Calculated properties

Compound & Symmetry & Case & Functional & Result \\
\hline
Sr$_{2}$LaYAg$_{2}$Se$_{6}$ & Cm, no. 8 & at the lattice parameters of Sr$_{2}$YLuAg$_{2}$Se$_{6}$ & DFT-PBEsol & average nearest-neighbor distance 2.779 Å; mean distance between the lanthanum site and the 6 closest atoms 2.931 Å \\
NaYIn$_{2}$Br$_{6}$ & R3, no. 146 & +1.8% [0001]/[11-20] shear strain & DFT-r2SCAN & average nearest-neighbor distance 2.903 Å; minimum first-shell coordination distance d$_{min}$ of Br 2.777 Å; longest Br–X distance (X = first-shell neighbor) 3.435 Å \\
CaSc$_{2}$Se$_{4}$ & I422, no. 97 & at the lattice parameters of CaAl$_{2}$Se$_{4}$ & DFT-r2SCAN & average nearest-neighbor distance 2.624 Å; mean distance between the scandium site and the 4 closest atoms 2.534 Å \\
Sn$_{5}$GeSi$_{3}$C$_{3}$ & Cm, no. 8 & under biaxial strain of +2% in the (010) plane, other dimensions fixed & DFT-r2SCAN & average nearest-neighbor distance 2.254 Å; minimum first-shell coordination distance d$_{min}$ of Si 2.351 Å; longest Si–X distance (X = first-shell neighbor) 2.671 Å \\
LiSmS$_{2}$ & R-3m, no. 166 & +1.12% [0001]/[11-20] shear strain & DFT-PBEsol & average nearest-neighbor distance 2.710 Å; minimum first-shell coordination distance d$_{min}$ of Li 2.697 Å; longest Li–X distance (X = first-shell neighbor) 2.739 Å \\
MgZnK$_{2}$F$_{6}$ & Fm-3m, no. 225 & at the lattice parameters of MgZnTl$_{2}$F$_{6}$ & DFT-r2SCAN & average nearest-neighbor distance 2.208 Å; mean distance between the potassium site and the 12 closest atoms 2.899 Å \\
BeHgPb$_{2}$As$_{4}$ & I-42m, no. 121 & at the lattice parameters of BeHgSn$_{2}$As$_{4}$ & DFT-r2SCAN & average nearest-neighbor distance 2.383 Å; mean distance between the lead site and the 4 closest atoms 2.679 Å \\
gallium(II) telluride & R-3m, no. 166 & at the lattice parameters of GaSe & HSE06+D3 & average nearest-neighbor distance 2.478 Å; mean distance between the tellurium site and the 3 closest atoms 2.573 Å \\
HfZrCSe & P6$_{3}$mc, no. 186 & at the lattice parameters of HfZrCS & DFT-r2SCAN & average nearest-neighbor distance 2.382 Å; mean distance between the selenium site and the 6 closest atoms 2.705 Å \\
Hf$_{2}$ZrVN$_{4}$ & Pmmm, no. 47 & at the lattice parameters of Hf$_{2}$ZrTiN$_{4}$ & DFT-r2SCAN & average nearest-neighbor distance 2.216 Å; mean distance between the vanadium site and the 6 closest atoms 2.217 Å \\
zirconium mononitride & P-62m, no. 189 & at the lattice parameters of ZrO & DFT-r2SCAN & average nearest-neighbor distance 2.209 Å; mean distance between the nitrogen site and the 5 closest atoms 2.241 Å \\
CaMg$_{2}$Ga$_{2}$N$_{4}$ & Cm, no. 8 & at the lattice parameters of CaMg$_{2}$Al$_{2}$N$_{4}$ & DFT-r2SCAN & average nearest-neighbor distance 2.007 Å; mean distance between the gallium site and the 4 closest atoms 1.944 Å \\